Formula & Case & Method & Remark & Average minority-spin Mn d-level energy in the conduction band above the valence-band edge [eV] & Minimum energy of the minority-spin Mn d band within the conduction band, measured from the valence-band edge [eV] & E_top(Mn d, minority spin, in CB) − E_VBM [eV] & Degree of filling of the minority-spin manganese d impurity level lying in the conduction band [%] & Mn weight of the minority-spin Mn d level in the CB [%] \\
\hline
Mn-doped 2H-WSe2 (P63/mmc) with 4.17% of W sites substituted (6.7×10²⁰ cm⁻³) & bulk, supercell with neutral dopants, fixed undoped r2SCAN+rVV10 lattice, Wyckoff site symmetry mm2, spin-orbit coupling omitted & TASK on r²SCAN+rVV10 geometries & not checked against measurements; another form is close in energy, and other methods may prefer it; the valence band edge is ill-defined & 2.47 & 2.31 & 2.65 & 0.0 & 37 \\